Calculated properties

[r²SCAN+rVV10] NiCo3Si8 [Fmmm, no. 69], Ru-on-Co substitution (Ru_Co) (site 2 of 2), 1/6 substitution: density of states within about 0.4 eV of the Fermi energy = 0.288 states/eV per atom
[GGA-PBEsol] B2 MgAu [Pm-3m]: density of states within about 0.4 eV of the Fermi energy = 0.277 states/eV per atom
[GGA-PBE] fcc platinum, substitutional Au (Au_Pt), 1/27 substitution: density of states within about 0.4 eV of the Fermi energy = 1.460 states/eV per atom
[GGA-PBE] NbMo2 [P-3m1]: density of states within about 0.4 eV of the Fermi energy = 0.596 states/eV per atom
[r²SCAN] Al5Zn3 [P2/m, no. 10]: density of states within about 0.4 eV of the Fermi energy = 0.300 states/eV per atom
[DFT-LDA] Co4CrTi [F-43m, no. 216], neutral antisite Co on the Ti sublattice (Co_Ti), 24 atoms per supercell: density of states within about 0.4 eV of the Fermi energy = 1.800 states/eV per atom, near-EF spin polarization = -3.44 %, total spin moment per cell = 23.68 μB, maximum local spin moment = 2.105 μB
[LAK] Hf4C3N [Pm-3m] (remark: doubtful: the k-mesh, or the interpolation on it, may be too coarse): density of states within about 0.4 eV of the Fermi energy = 0.167 states/eV per atom
[r²SCAN] C15 YIr2 [Fd-3m], Zr substituting for Y, 12.5% Zr (remark: doubtful: the average over energy may be far from the value at the Fermi level itself, and can even change the other way): density of states within about 0.4 eV of the Fermi energy = 0.706 states/eV per atom